First-principles data

Q: What does r²SCAN+U give for Ba2Cu2NiF12 (P-1) (at 600 K)?
A: The lattice thermal conductivity is 1.2 W/(m·K), the lattice thermal conductivity κ$_{pure}$ of isotopically pure material is 1.2 W/(m·K), the phonon thermal conductivity for a grain size of 100 nm is 1.1 W/(m·K), the phonon thermal diffusivity is 0.38 mm²/s, the volumetric heat capacity at constant volume is 3.02 MJ/(m³ K) and the heat-capacity-weighted anharmonic phonon linewidth as a percentage of frequency is 6.7.

Task: estimate the r²SCAN+U result for ε-FeO(OH) (at 600 K).
Answer: lattice thermal conductivity κ$_L$ in the a direction 7.8 W/(m·K), κ$_{lat}$ (b axis) 4.8 W/(m·K) and lattice thermal conductivity κ$_l$ in the c direction 5.9 W/(m·K)

Task: estimate the r²SCAN+rVV10 result for BaSrMgSbAs (Cmc2$_1$) (at 300 K).
Answer: lattice thermal conductivity 2.1 W/(m·K), lattice thermal conductivity κ$_{pure}$ of isotopically pure material 2.1 W/(m·K), phonon thermal conductivity for a grain size of 100 nm 1.5 W/(m·K), phonon thermal diffusivity 1.7 mm²/s, volumetric heat capacity at constant volume 1.20 MJ/(m³ K) and heat-capacity-weighted anharmonic phonon linewidth as a percentage of frequency 1.4

Q: What does r2SCAN meta-GGA give for OsSbSe (P21/c) (at 300 K)?
A: The lattice thermal conductivity κ$_L$ in the a direction is 22 W/(m·K), the κ$_{lat}$ (b axis) is 19 W/(m·K) and the lattice thermal conductivity κ$_l$ in the c direction is 21 W/(m·K).

Task: estimate the r2SCAN meta-GGA result for Y$_3$GaO$_6$ (Cmc2$_1$) (at 300 K).
Answer: lattice thermal conductivity 5.7 W/(m·K), lattice thermal conductivity κ$_{pure}$ of isotopically pure material 5.7 W/(m·K), phonon thermal conductivity for a grain size of 100 nm 3.7 W/(m·K), phonon thermal diffusivity 2.3 mm²/s, volumetric heat capacity at constant volume 2.46 MJ/(m³ K) and heat-capacity-weighted anharmonic phonon linewidth as a percentage of frequency 1.8

Task: estimate the r2SCAN meta-GGA result for AlTaO$_4$ (Pnc2) (at 600 K).
Answer: lattice thermal conductivity κ$_L$ in the a direction 4.5 W/(m·K), κ$_{lat}$ (b axis) 4.2 W/(m·K) and lattice thermal conductivity κ$_l$ in the c direction 3.2 W/(m·K)

Task: estimate the r²SCAN+U result for BaMn(SeO$_4$)$_2$ (R$\bar{3}$) (at 300 K).
Answer: lattice thermal conductivity κ$_L$ in the a direction 2.0 W/(m·K), κ$_{lat}$ (b axis) 2.0 W/(m·K) and lattice thermal conductivity κ$_l$ in the c direction 1.6 W/(m·K)

Q: What does r2SCAN meta-GGA give for Sr$_2$Cu(BO$_3$)$_2$ (C2/m) (at 600 K)?
A: The lattice thermal conductivity κ$_L$ in the a direction is 0.97 W/(m·K), the κ$_{lat}$ (b axis) is 2.4 W/(m·K) and the lattice thermal conductivity κ$_l$ in the c direction is 1.8 W/(m·K).